DFT results

ordered Cs0.5K0.5GeH3 in Pm was studied in r²SCAN, where its harmonic mean of the directional hole effective masses equals 1.112 m_e, its modulus of rigidity (Hill average) equals 6.24 GPa, its Young's modulus E in the Hill approximation equals 15.80 GPa, its polycrystalline Poisson's ratio ν (Hill average) equals 0.267 and its longitudinal acoustic velocity (polycrystalline average) equals 2.673 km s⁻¹.
Within GGA-PBEsol, ordered Sc0.5Ga0.5N in P3m1 (at p = 3 GPa) is found to have a harmonic mean of the directional hole effective masses of 2.275 m_e.
ordered K0.5Na0.5SrCl3 in R3 (-0.8% isotropic strain within the (10-10) plane) was studied in GGA-PBEsol (remark: doubtful), where its harmonic mean of the directional hole effective masses equals 1.499 m_e.
Within rev-vdW-DF2, lanthanum oxybromide in P4/nmm is found to have a harmonic mean of the directional hole effective masses of 0.730 m_e.